Computed values

Q: What does r2SCAN meta-GGA give for Hf₄O₃N₂ (C2/m)?
A: The average distance d_avg from O to the 4 nearest atoms is 2.214 Å and the average distance d_avg from N to the 4 nearest atoms is 2.179 Å.

Task: estimate the HSE06 hybrid DFT result for La2AgAs2O (C2/m).
Answer: average distance d_avg from O to the 4 nearest atoms 2.424 Å